Within DFT (PBEsol), Ba5SrTiO8 in Immm (remark: doubtful: the cell and its end members may not have kept one structure) is found to have an E_mix (ref. Sr6TiO8 and Ba6TiO8, both Fm-3m) of 9.953 meV per atom.
Ba2Sr4TiO8 in I4/mmm was studied in r2SCAN meta-GGA (remark: doubtful: the cell and its end members may not have kept one structure), where its E_mix (ref. Sr6TiO8 and Ba6TiO8, both Fm-3m) equals 33.33 meV per atom.